Relaxed structures from a DFT study of Ti on Hf's site near the interface of monoclinic HfO2(001) on amorphous SiO2

They can include metastable forms and reference structures, such as a clean host or a free molecule. Learned potentials proposed many of the starting structures, and made any amorphous part.

A periodic cell (Hf49O178Si39Ti), relaxed in HSE06:
267
Lattice="11.4649 0 0 0.1224 11.5557 0 0 0 26.6217" pbc="T T T"
O 0.507 4.031 0.048
O 10.493 1.804 0.092
O 1.055 6.652 0.115
O 7.925 8.834 0.105
O 3.443 11.276 0.077
O 2.897 8.475 0.158
O 6.16 4.184 0.303
O 2.786 2.273 0.511
O 9.629 5.289 0.509
O 0.622 9.257 0.499
O 7.454 0.245 0.614
O 5.413 7.05 0.713
Hf 5.685 11.409 0.68
Ti 3.708 6.751 0.833
Hf 10.013 8.996 0.956
Hf 0.782 2.203 1.216
Hf 7.772 4.48 1.243
Hf 9.123 0.773 1.4
Hf 4.721 3.235 1.38
Hf 0.129 5.565 1.568
Hf 2.416 10.036 1.555
O 3.655 5.05 1.729
Hf 6.834 8.006 1.689
O 1.195 0.281 1.766
O 8.306 2.671 1.805
O 5.854 9.727 1.881
O 10.609 7.337 1.988
O 5.455 1.468 2.344
O 7.722 6.165 2.437
O 10.122 10.673 2.391
O 0.912 3.755 2.53
O 3.289 8.335 2.595
O 10.817 1.728 2.727
O 8.599 8.657 2.706
O 6.299 4.014 2.816
O 3.857 10.961 2.767
O 1.579 6.252 2.867
O 3.541 2.899 3.181
O 10.291 5.092 3.207
O 8.134 0.546 3.271
O 1.243 9.723 3.259
O 5.884 7.576 3.471
Hf 0.341 11.543 3.637
Hf 7.145 2.285 3.676
Hf 2.604 4.657 3.682
Hf 9.498 6.954 3.699
Hf 4.816 9.341 3.741
Hf 3.963 1.075 3.997
Hf 10.857 3.347 4.143
Hf 1.775 7.918 4.122
Hf 8.66 10.294 4.095
Hf 6.304 5.685 4.166
O 1.935 0.805 4.383
O 8.853 3.025 4.501
O 4.316 5.386 4.484
O 6.65 10.018 4.452
O 11.214 7.56 4.557
O 5.851 1.316 5.012
O 10.54 10.556 5.036
O 1.304 3.654 5.086
O 8.209 5.928 5.099
O 3.648 8.25 5.171
O 11.157 1.468 5.326
O 4.368 10.729 5.332
O 6.603 3.776 5.374
O 2.073 6.083 5.417
O 8.947 8.385 5.362
O 3.591 2.064 5.866
O 10.494 4.384 5.94
O 1.359 8.973 5.906
O 8.274 11.303 5.91
O 5.956 6.596 6.037
Hf 1.594 1.743 6.267
Hf 8.479 4.055 6.333
Hf 10.851 8.621 6.329
Hf 6.274 10.96 6.277
Hf 3.93 6.359 6.377
Hf 9.901 0.42 6.698
Hf 5.312 2.753 6.702
Hf 3.101 9.657 6.736
Hf 0.769 5.066 6.777
Hf 7.697 7.35 6.779
O 2.134 11.452 7.025
O 8.969 2.237 7.123
O 4.371 4.535 7.141
O 6.712 9.126 7.094
O 11.313 6.856 7.226
O 6.2 1.051 7.64
O 10.873 10.28 7.632
O 1.646 3.354 7.697
O 8.566 5.656 7.753
O 3.995 7.959 7.767
O 0.098 1.289 7.937
O 4.781 10.518 7.918
O 7.019 3.623 7.98
O 2.446 5.913 8.034
O 9.351 8.191 8.023
O 8.819 0.079 8.503
O 4.267 2.425 8.517
O 2.002 9.303 8.496
O 11.15 4.705 8.604
O 6.661 7.033 8.667
Hf 7.906 1.87 8.888
Hf 5.664 8.805 8.93
Hf 1.082 11.114 8.861
Hf 3.32 4.205 8.963
Hf 10.227 6.51 9.056
Hf 4.696 0.595 9.271
Hf 9.372 9.832 9.346
Hf 0.152 2.892 9.361
Hf 7.096 5.204 9.422
Hf 2.485 7.554 9.445
O 2.701 0.256 9.653
O 7.387 9.533 9.721
O 9.632 2.434 9.859
O 5.091 4.888 9.854
O 0.522 7.1 9.913
O 6.58 0.843 10.239
O 11.25 10.134 10.189
O 2.013 3.179 10.293
O 8.957 5.371 10.379
O 4.422 7.736 10.383
O 0.461 0.991 10.537
O 7.332 3.289 10.518
O 5.133 10.227 10.501
O 2.83 5.599 10.626
O 9.688 7.908 10.723
O 4.311 1.623 11.051
O 2.104 8.83 11.097
O 8.963 10.951 11.124
O 11.246 3.869 11.24
Hf 2.316 1.208 11.513
O 6.712 6.119 11.507
Hf 9.21 3.624 11.573
Hf 4.706 5.921 11.615
Hf 7.056 10.456 11.592
Hf 0.108 8.245 11.702
Hf 6.122 2.198 11.78
Hf 10.749 11.531 11.819
Hf 3.847 9.463 11.887
Hf 1.547 4.59 12.019
O 3.013 11.137 12.331
Hf 8.403 7.031 12.383
O 7.519 8.76 12.37
O 5.004 3.855 12.478
O 1.455 6.866 12.562
O 11.006 9.833 12.697
O 9.627 1.646 12.786
O 2.535 2.888 12.835
O 7.195 0.671 12.864
O 7.607 3.069 13.027
O 3.998 7.703 12.986
O 0.677 0.643 13.147
O 9.34 4.942 13.073
O 5.447 10.507 13.074
O 10.476 7.066 13.172
O 3.281 5.384 13.258
Si 3.99 3.107 13.531
O 4.771 1.599 13.587
Si 8.239 1.702 13.632
O 0.463 4.772 13.64
Si 2.711 6.875 13.576
Si 10.578 5.574 13.927
Si 5.021 0.052 14.222
O 1.591 9.81 14.257
O 8.061 6.926 14.362
Si 0.808 11.267 14.458
O 3.893 3.519 15.044
O 2.3 7.395 15.054
O 10.773 10.997 15.06
O 3.91 11.058 15.063
O 8.185 1.679 15.254
O 6.125 0.248 15.372
O 10.399 5.364 15.526
Si 1.609 8.786 15.525
O 8.958 9.087 15.581
O 1.494 0.391 15.709
Si 8.214 7.642 15.778
O 11.531 8.626 15.95
Si 10.351 9.75 16.017
Si 6.88 1.381 16.221
Si 2.885 11.117 16.291
O 5.987 2.731 16.434
O 6.759 7.843 16.427
Si 4.595 3.575 16.483
O 2.452 9.586 16.665
O 4.763 5.147 16.789
O 9.008 6.851 16.979
Si 10.241 5.818 17.066
O 3.512 2.955 17.496
O 10.253 10.292 17.518
O 3.39 0.311 17.561
O 0.13 6.545 17.568
O 7.204 0.766 17.679
O 4.557 7.701 17.651
Si 6.065 8.31 17.788
Si 4.179 6.145 17.928
O 6.306 9.896 17.874
O 2.599 5.988 18.113
O 10.011 4.647 18.206
Si 3.061 1.683 18.363
O 1.49 1.707 18.7
Si 7.031 11.079 18.704
Si 1.181 6.357 18.769
Si 10.064 10.574 19.081
O 6.621 7.697 19.196
O 4.938 5.668 19.27
O 10.735 0.369 19.447
O 8.465 10.683 19.361
O 1.312 7.708 19.624
O 3.968 1.725 19.679
Si 10.697 4.364 19.68
O 0.636 5.171 19.721
Si 0.379 1.459 19.855
O 5.957 11.399 19.863
O 11.013 2.824 20.006
O 10.744 9.385 19.953
Si 6.106 6.437 20.064
O 7.344 5.454 20.323
Si 0.728 8.906 20.507
O 1.822 10.111 20.455
Si 4.816 0.789 20.674
O 9.764 4.856 20.91
O 1.183 0.985 21.201
O 5.816 1.731 21.506
Si 8.304 5.017 21.544
O 5.432 6.827 21.496
O 3.804 11.541 21.542
Si 2.202 11.225 21.582
O 5.188 4.202 22.013
O 7.721 3.605 22.146
O 0.582 8.457 22.061
Si 6.224 3.009 22.375
Si 5.017 5.71 22.588
O 8.28 6.199 22.675
O 1.738 10.592 23.021
O 3.539 5.853 23.17
Si 0.786 9.308 23.421
O 6.048 2.47 23.901
O 5.998 5.838 23.863
Si 7.391 6.611 23.983
O 10.812 9.777 23.962
O 7.103 8.17 24.25
O 10.152 0.666 24.317
O 11.248 2.956 24.404
O 1.698 4.678 24.388
O 8.303 10.388 24.486
O 3.539 1.404 24.599
Si 3.208 5.144 24.591
O 1.401 8.398 24.607
O 10.684 5.462 24.742
Si 9.831 10.733 24.793
Si 4.806 2.409 24.907
O 4.13 3.867 24.949
Si 0.313 4.334 25.07
Si 11.1 1.586 25.198
O 8.14 6.022 25.292
Si 7.277 9.415 25.288
O 1.133 1.052 25.671
O 5.951 10.211 25.703
O 3.454 6.152 25.796
Si 9.681 6.202 25.762
Si 2.764 1.061 25.985
O 10.105 7.719 25.979
Si 1.397 8.128 26.201
O 5.219 1.836 26.38
O 9.989 10.738 26.411

A periodic cell (Hf49O178Si39Ti, charge -1, net moment 1 μB), relaxed in HSE06:
267
Lattice="11.4649 0 0 0.1224 11.5557 0 0 0 26.6217" pbc="T T T"
O 0.5 4.032 0.038
O 10.475 1.808 0.092
O 1.004 6.674 0.106
O 7.932 8.874 0.12
O 3.429 11.286 0.069
O 2.901 8.54 0.152
O 6.167 4.108 0.291
O 2.766 2.272 0.509
O 9.62 5.289 0.517
O 0.617 9.254 0.48
O 7.442 0.254 0.618
O 5.615 6.93 0.668
Hf 5.669 11.41 0.676
Ti 3.802 6.83 0.856
Hf 10.023 8.996 0.948
Hf 0.771 2.214 1.209
Hf 7.746 4.493 1.244
Hf 9.11 0.784 1.4
Hf 4.695 3.233 1.378
Hf 2.399 10.042 1.547
Hf 0.139 5.578 1.558
Hf 6.839 7.996 1.679
O 1.18 0.29 1.765
O 8.306 2.688 1.814
O 3.649 4.943 1.773
O 5.821 9.713 1.865
O 10.607 7.338 1.99
O 5.466 1.459 2.358
O 10.114 10.687 2.387
O 0.909 3.754 2.526
O 7.75 6.164 2.482
O 3.268 8.373 2.624
O 10.81 1.738 2.73
O 8.62 8.662 2.719
O 6.298 4.028 2.821
O 3.85 10.971 2.764
O 1.576 6.258 2.868
O 3.527 2.85 3.207
O 10.306 5.099 3.22
O 8.133 0.554 3.279
O 1.214 9.723 3.254
O 5.865 7.572 3.468
Hf 2.646 4.653 3.622
Hf 0.336 11.545 3.629
Hf 7.139 2.292 3.668
Hf 9.497 6.952 3.695
Hf 4.809 9.34 3.727
Hf 3.968 1.057 4.002
Hf 10.865 3.356 4.135
Hf 1.774 7.918 4.116
Hf 8.663 10.294 4.084
Hf 6.309 5.694 4.163
O 1.932 0.787 4.398
O 6.652 10.023 4.447
O 8.853 3.031 4.506
O 4.324 5.382 4.501
O 11.214 7.566 4.564
O 5.857 1.313 5.026
O 10.536 10.553 5.038
O 1.302 3.646 5.091
O 8.21 5.928 5.121
O 3.65 8.245 5.182
O 11.151 1.465 5.329
O 4.369 10.72 5.336
O 6.601 3.775 5.379
O 2.072 6.091 5.423
O 8.944 8.385 5.373
O 3.594 2.049 5.887
O 10.495 4.387 5.947
O 1.36 8.982 5.909
O 8.276 11.301 5.916
O 5.958 6.604 6.045
Hf 1.593 1.747 6.255
Hf 8.483 4.055 6.324
Hf 10.854 8.621 6.322
Hf 6.278 10.96 6.268
Hf 3.929 6.36 6.368
Hf 9.902 0.419 6.689
Hf 5.312 2.751 6.699
Hf 3.102 9.656 6.731
Hf 0.778 5.063 6.758
Hf 7.701 7.348 6.777
O 2.134 11.452 7.035
O 8.97 2.235 7.128
O 4.373 4.534 7.148
O 6.715 9.127 7.101
O 11.313 6.855 7.228
O 6.205 1.051 7.648
O 10.874 10.283 7.636
O 1.651 3.358 7.704
O 8.569 5.656 7.766
O 3.996 7.961 7.776
O 0.1 1.294 7.94
O 4.784 10.52 7.922
O 7.022 3.625 7.985
O 2.449 5.916 8.038
O 9.355 8.192 8.032
O 8.822 0.08 8.509
O 4.275 2.427 8.529
O 2.001 9.301 8.501
O 11.152 4.705 8.607
O 6.661 7.033 8.677
Hf 7.909 1.87 8.883
Hf 5.667 8.806 8.924
Hf 1.085 11.115 8.854
Hf 3.321 4.205 8.958
Hf 10.234 6.507 9.048
Hf 4.702 0.595 9.267
Hf 9.376 9.834 9.34
Hf 0.157 2.894 9.354
Hf 7.1 5.203 9.416
Hf 2.489 7.554 9.438
O 2.705 0.252 9.659
O 7.392 9.531 9.726
O 9.635 2.436 9.864
O 5.095 4.891 9.858
O 0.526 7.103 9.915
O 6.583 0.839 10.243
O 11.251 10.13 10.192
O 2.015 3.176 10.298
O 8.956 5.373 10.389
O 4.421 7.734 10.39
O 0.464 0.989 10.538
O 7.333 3.288 10.521
O 5.137 10.225 10.504
O 2.83 5.595 10.629
O 9.691 7.903 10.733
O 4.316 1.619 11.058
O 2.106 8.833 11.1
O 8.966 10.95 11.129
O 11.249 3.872 11.244
Hf 2.32 1.205 11.508
O 6.713 6.121 11.519
Hf 9.214 3.627 11.569
Hf 4.71 5.924 11.61
Hf 7.06 10.452 11.589
Hf 0.111 8.246 11.698
Hf 6.127 2.197 11.777
Hf 10.752 11.529 11.815
Hf 3.846 9.463 11.884
Hf 1.551 4.587 12.014
O 3.019 11.139 12.341
Hf 8.411 7.029 12.375
O 7.528 8.759 12.377
O 5.007 3.851 12.482
O 1.458 6.868 12.562
O 11.015 9.835 12.702
O 9.631 1.641 12.791
O 2.537 2.886 12.835
O 7.196 0.669 12.868
O 7.61 3.068 13.028
O 3.997 7.713 12.997
O 0.679 0.645 13.148
O 9.347 4.939 13.079
O 5.452 10.501 13.077
O 10.483 7.066 13.179
O 3.286 5.388 13.26
Si 3.992 3.101 13.527
O 4.772 1.595 13.592
Si 8.241 1.701 13.63
O 0.473 4.774 13.644
Si 2.711 6.877 13.576
Si 10.585 5.573 13.927
Si 5.023 0.048 14.22
O 1.592 9.809 14.261
O 8.071 6.925 14.364
Si 0.809 11.265 14.453
O 3.888 3.51 15.042
O 2.294 7.392 15.056
O 10.774 11.001 15.061
O 3.914 11.052 15.067
O 8.185 1.678 15.255
O 6.125 0.244 15.374
O 10.405 5.36 15.53
Si 1.608 8.784 15.527
O 8.957 9.094 15.586
O 1.495 0.389 15.708
Si 8.223 7.642 15.777
O 11.53 8.631 15.957
Si 10.351 9.757 16.018
Si 6.879 1.379 16.219
Si 2.886 11.114 16.29
O 5.986 2.73 16.432
O 6.768 7.833 16.433
Si 4.592 3.573 16.477
O 2.452 9.584 16.667
O 4.756 5.147 16.775
O 9.025 6.861 16.98
Si 10.252 5.821 17.067
O 3.514 2.954 17.496
O 10.252 10.308 17.517
O 3.389 0.311 17.561
O 0.147 6.541 17.563
O 7.202 0.766 17.679
O 4.565 7.698 17.653
Si 6.074 8.303 17.794
Si 4.188 6.139 17.927
O 6.317 9.889 17.873
O 2.61 5.986 18.127
O 10.017 4.657 18.214
Si 3.065 1.682 18.364
O 1.494 1.709 18.699
Si 7.031 11.078 18.704
Si 1.19 6.363 18.774
Si 10.067 10.584 19.081
O 6.626 7.69 19.202
O 4.962 5.65 19.253
O 10.735 0.38 19.449
O 8.468 10.69 19.362
O 1.317 7.723 19.614
O 3.975 1.725 19.677
Si 10.699 4.376 19.692
O 0.636 5.187 19.731
Si 0.384 1.467 19.857
O 10.748 9.393 19.944
O 5.952 11.393 19.858
O 11.021 2.834 20.004
Si 6.112 6.426 20.069
O 7.355 5.45 20.326
O 1.823 10.125 20.448
Si 0.733 8.917 20.505
Si 4.822 0.791 20.677
O 9.765 4.858 20.922
O 1.188 0.994 21.2
O 5.833 1.725 21.499
O 5.418 6.816 21.486
O 3.807 11.545 21.54
Si 8.303 5.016 21.561
Si 2.204 11.231 21.585
O 5.203 4.197 21.983
O 0.582 8.466 22.053
O 7.728 3.597 22.154
Si 6.225 3.006 22.379
Si 4.996 5.694 22.581
O 8.269 6.2 22.683
O 1.734 10.597 23.015
O 3.511 5.807 23.125
Si 0.781 9.311 23.422
O 5.982 5.833 23.849
O 6.024 2.469 23.897
O 10.804 9.786 23.945
Si 7.375 6.599 24
O 10.137 0.668 24.31
O 1.686 4.63 24.347
O 7.104 8.159 24.271
O 11.204 2.961 24.402
O 8.297 10.381 24.478
O 3.504 1.426 24.581
Si 3.178 5.175 24.6
O 1.396 8.402 24.595
O 10.681 5.47 24.741
Si 9.823 10.734 24.79
Si 4.776 2.427 24.906
O 4.122 3.889 24.954
Si 0.308 4.333 25.058
Si 11.079 1.591 25.198
O 8.131 5.984 25.29
Si 7.275 9.416 25.3
O 1.115 1.06 25.664
O 3.361 6.233 25.724
O 5.948 10.218 25.695
Si 9.669 6.194 25.767
Si 2.75 1.07 25.977
O 10.057 7.721 25.973
Si 1.434 8.125 26.191
O 5.181 1.809 26.363
O 9.989 10.744 26.403

A periodic cell (Hf49O178Si39Ti, charge -2), relaxed in HSE06:
267
Lattice="11.4649 0 0 0.1224 11.5557 0 0 0 26.6217" pbc="T T T"
O 7.733 8.72 0.03
O 3.391 11.288 0.024
O 10.435 1.776 0.102
O 1.117 6.614 0.059
O 2.966 8.472 0.218
O 6.161 4.141 0.301
O 2.731 2.276 0.504
O 9.545 5.281 0.462
O 7.38 0.251 0.652
Hf 5.608 11.38 0.716
O 0.583 9.397 0.753
O 5.299 6.899 1.016
Hf 10.194 8.995 0.97
Hf 0.74 2.223 1.222
Hf 7.74 4.473 1.275
Hf 9.067 0.751 1.418
Hf 4.708 3.203 1.395
Hf 0.114 5.577 1.506
Ti 3.531 6.757 1.528
Hf 2.309 10.017 1.484
O 3.506 4.837 1.669
Hf 6.785 7.942 1.66
O 1.192 0.343 1.796
O 8.287 2.667 1.831
O 5.842 9.701 1.873
O 10.573 7.277 1.982
O 5.484 1.476 2.355
O 10.106 10.703 2.437
O 0.9 3.786 2.515
O 7.729 6.158 2.477
O 10.795 1.762 2.741
O 1.547 6.328 2.743
O 3.258 8.482 2.663
O 8.599 8.656 2.735
O 3.912 11.032 2.724
O 6.28 4.03 2.839
O 3.56 2.879 3.224
O 10.283 5.085 3.193
O 8.119 0.553 3.305
O 1.28 9.779 3.361
Hf 0.227 -0.001 3.64
Hf 2.69 4.729 3.598
O 5.934 7.635 3.591
Hf 7.144 2.298 3.691
Hf 9.482 6.956 3.686
Hf 4.831 9.389 3.735
Hf 3.967 1.076 3.993
Hf 10.877 3.373 4.127
Hf 1.815 7.915 4.131
Hf 8.672 10.28 4.084
Hf 6.29 5.722 4.181
O 1.942 0.831 4.41
O 8.866 3.034 4.518
O 6.656 10.084 4.46
O 4.383 5.234 4.639
O 11.216 7.577 4.55
O 5.853 1.321 5.04
O 1.296 3.669 5.107
O 8.204 5.933 5.127
O 10.545 10.551 5.066
O 3.689 8.246 5.21
O 11.155 1.47 5.341
O 4.362 10.738 5.347
O 6.632 3.759 5.405
O 2.083 6.102 5.398
O 8.946 8.391 5.387
O 3.6 2.066 5.917
O 10.496 4.418 5.944
O 8.287 11.309 5.942
O 1.382 8.947 5.951
O 5.967 6.597 6.096
Hf 1.603 1.768 6.252
Hf 8.495 4.064 6.325
Hf 10.866 8.629 6.309
Hf 6.288 10.987 6.27
Hf 3.942 6.358 6.378
Hf 9.914 0.424 6.691
Hf 5.313 2.773 6.703
Hf 0.785 5.067 6.747
Hf 3.117 9.66 6.734
Hf 7.709 7.36 6.778
O 2.13 11.454 7.037
O 8.988 2.247 7.145
O 6.718 9.137 7.11
O 4.404 4.554 7.219
O 11.315 6.858 7.229
O 6.216 1.077 7.663
O 1.662 3.377 7.721
O 10.887 10.29 7.652
O 8.579 5.672 7.781
O 4.009 7.97 7.805
O 4.795 10.538 7.933
O 0.111 1.31 7.955
O 7.04 3.641 8.007
O 2.452 5.931 8.04
O 9.366 8.204 8.043
O 8.838 0.093 8.529
O 2.023 9.317 8.524
O 4.28 2.436 8.552
O 11.152 4.709 8.61
O 6.677 7.048 8.707
Hf 7.922 1.883 8.885
Hf 5.679 8.818 8.925
Hf 1.095 11.125 8.851
Hf 3.328 4.216 8.97
Hf 10.246 6.517 9.04
Hf 4.717 0.608 9.27
Hf 9.393 9.845 9.34
Hf 0.167 2.904 9.356
Hf 7.108 5.213 9.419
Hf 2.505 7.565 9.438
O 2.719 0.262 9.668
O 7.407 9.547 9.735
O 9.647 2.447 9.883
O 5.107 4.895 9.892
O 0.537 7.116 9.919
O 11.265 10.134 10.207
O 6.596 0.847 10.258
O 2.018 3.18 10.315
O 8.959 5.394 10.413
O 4.432 7.741 10.413
O 0.473 0.995 10.549
O 7.345 3.299 10.536
O 5.151 10.232 10.515
O 2.836 5.603 10.642
O 9.704 7.914 10.744
O 4.329 1.63 11.072
O 2.117 8.841 11.114
O 8.981 10.956 11.146
O 11.257 3.896 11.253
Hf 2.333 1.209 11.505
O 6.72 6.131 11.547
Hf 9.224 3.641 11.573
Hf 4.721 5.936 11.623
Hf 7.075 10.457 11.593
Hf 0.127 8.258 11.697
Hf 6.14 2.206 11.783
Hf 10.766 11.533 11.822
Hf 3.857 9.468 11.89
Hf 1.561 4.593 12.019
Hf 8.432 7.034 12.357
O 7.547 8.763 12.384
O 3.036 11.148 12.356
O 5.017 3.853 12.516
O 1.469 6.884 12.58
O 11.039 9.845 12.72
O 9.645 1.644 12.809
O 2.54 2.888 12.836
O 7.205 0.676 12.883
O 7.622 3.076 13.041
O 4.006 7.732 13.022
O 9.365 4.938 13.098
O 5.469 10.495 13.094
O 0.692 0.658 13.16
O 10.5 7.071 13.181
O 3.297 5.399 13.281
Si 3.992 3.087 13.533
O 4.78 1.588 13.599
Si 8.253 1.709 13.637
Si 2.723 6.889 13.59
O 0.492 4.782 13.661
Si 10.603 5.582 13.932
Si 5.034 0.047 14.225
O 1.611 9.826 14.282
O 8.102 6.925 14.36
Si 0.826 11.28 14.461
O 3.84 3.45 15.059
O 2.31 7.407 15.077
O 10.793 11.016 15.081
O 3.931 11.052 15.086
O 8.192 1.691 15.267
O 6.129 0.257 15.388
O 10.43 5.377 15.542
Si 1.626 8.801 15.543
O 8.977 9.103 15.589
O 1.512 0.409 15.718
Si 8.244 7.649 15.763
O 11.548 8.643 15.974
Si 10.368 9.767 16.026
Si 6.88 1.401 16.221
Si 2.9 11.134 16.303
O 5.99 2.76 16.424
O 6.779 7.845 16.399
Si 4.583 3.585 16.466
O 4.706 5.179 16.685
O 2.46 9.607 16.691
O 9.031 6.872 16.984
Si 10.264 5.838 17.074
O 3.553 2.99 17.549
O 10.259 10.313 17.528
O 3.409 0.34 17.569
O 0.152 6.564 17.586
O 4.583 7.717 17.637
O 7.19 0.793 17.69
Si 6.1 8.307 17.767
Si 4.193 6.155 17.875
O 6.354 9.89 17.866
O 2.623 6.027 18.145
O 10.032 4.672 18.224
Si 3.101 1.703 18.394
O 1.529 1.734 18.73
Si 7.042 11.09 18.703
Si 1.197 6.386 18.793
O 5.02 5.606 19.143
Si 10.081 10.604 19.088
O 6.669 7.665 19.155
O 10.764 0.395 19.447
O 8.482 10.726 19.367
O 1.309 7.736 19.648
O 4.013 1.727 19.709
Si 10.713 4.388 19.702
O 0.653 5.196 19.74
Si 0.407 1.482 19.874
O 5.951 11.37 19.856
O 11.036 2.846 20.013
Si 6.146 6.383 19.989
O 10.746 9.413 19.963
O 7.378 5.4 20.268
Si 0.725 8.934 20.538
O 1.82 10.137 20.47
Si 4.844 0.768 20.701
O 9.779 4.868 20.933
O 1.202 1.007 21.221
O 5.4 6.772 21.379
O 5.883 1.652 21.549
Si 8.297 5.006 21.541
Si 2.208 11.237 21.611
O 3.815 11.535 21.553
O 5.252 4.145 21.843
O 0.566 8.494 22.082
O 7.749 3.581 22.152
Si 6.245 2.984 22.37
Si 4.974 5.625 22.444
O 8.188 6.219 22.62
O 3.441 5.62 22.874
O 1.744 10.609 23.038
Si 0.828 9.301 23.474
O 5.893 5.815 23.754
O 5.962 2.568 23.906
Si 7.275 6.624 23.93
O 10.874 9.74 24.073
O 6.924 8.171 24.167
O 10.097 0.605 24.326
O 1.582 4.601 24.271
O 11.1 2.929 24.39
Si 3.076 5.153 24.393
O 8.294 10.266 24.445
O 1.566 8.366 24.537
O 3.456 1.51 24.578
O 10.611 5.472 24.715
Si 9.792 10.669 24.827
Si 4.719 2.507 24.928
O 4.051 3.99 24.966
Si 0.209 4.307 25.027
Si 11.023 1.558 25.207
O 8.062 6.042 25.209
O 3.211 6.47 25.277
Si 7.174 9.385 25.26
O 1.077 1.063 25.639
Si 9.592 6.222 25.735
O 5.905 10.286 25.652
Si 2.117 7.559 25.831
Si 2.709 1.086 25.971
O 10.024 7.721 25.989
O 5.141 1.863 26.362
O 9.874 10.728 26.438
O 0.441 4.012 26.615
